Computed values

triclinic La₈Ta₆WSiO₃₂ (P1) by r2SCANh => calculated band gap Eg 4.07 eV
trigonal Bi₄GeTe₇ (P-3m1) by r2SCAN+rVV10 => B0 32 GPa